Task: estimate the r2SCAN+U result for MnZnAc2O6 [C2/m].
Answer: distance between the nearest manganese and oxygen atoms 1.91 Å, distance between the nearest zinc and oxygen atoms 2.06 Å and distance between the nearest actinium and oxygen atoms 2.58 Å

Task: estimate the r2SCAN+rVV10 result for Pa2O3Br4 [C2/m].
Answer: distance between the nearest protactinium and oxygen atoms 2.07 Å and distance between the nearest protactinium and bromine atoms 2.91 Å

Q: What does r²SCAN give for Zn4Cu3Ir2 [C2/m]?
A: The distance between the nearest copper and zinc atoms is 2.54 Å and the distance between the nearest iridium and zinc atoms is 2.58 Å.

Q: What does r²SCAN give for InNi4Mg3 [P4/mmm]?
A: The distance between the nearest magnesium and nickel atoms is 2.62 Å and the distance between the nearest nickel and indium atoms is 2.64 Å.